Calculated properties

compound, case, method, remark, result
m-ZrO2(010) with TiN(001) top and bottom electrodes and 5.5 additional O atoms per nm², "N vacancy (4.3 Å into the electrode from the electrode's outer plane; nearest its centre are Ti at 2.1 Å, Ti at 2.2 Å and Ti at 2.2 Å) in a stack", PBEsol on r2SCAN geometries, atoms' shifts narrowly missed their lab check; one small model of the interface, "change in initial-state Ti 2p binding energy caused by the defect at one atom 2.1 Å from its centre -0.22 eV; initial-state Ti 2p shift from the defect for the 3rd highest-valued of 3 atom sorts at 2.2 Å from the defect's centre, averaged over 2 atoms -0.34 eV; initial-state Ti 2p CLS due to the defect, average of 2 atoms at r = 2.2 Å from the defect center, the 2nd highest of 3 sets at that distance -0.29 eV; change in Ti 2p binding energy on introducing the defect (initial-state model, single-atom value, highest among 3 kinds of site 2.2 Å from the defect centre) -0.15 eV; initial-state ΔBE(N 1s) due to the defect (avg. of 2 atoms, 2.9 Å from defect center) 0.09 eV; initial-state ΔBE(N 1s) due to the defect (avg. of 6 atoms, 3.0 Å from defect center) 0.06 eV"
diamond (carbon), "(Mg(C)–O(C)) defect complex, charge +2, spin 1, about C3v symmetry, nucleus: C with 3 C at 1.48 to 1.49 Å and 1 Mg at 1.87 Å, with the most spin, mean of 3 alike", HSE06, -, ¹³C hyperfine tensor eigenvalue with the smallest absolute value 5.48 MHz; principal ¹³C hyperfine coupling constant of intermediate magnitude 6.02 MHz; principal ¹³C hyperfine coupling constant of largest magnitude 80.3 MHz; part of the ¹³C hyperfine constant a_iso due to core-electron spin polarization -29.3 MHz